1. rock-salt CsBr (space group Fm-3m), at 3 GPa: PBE ε∞ (isotropic average) 2.783 [expt.: CsBr (Pm-3m) at ambient pressure: electronic permittivity 2.78]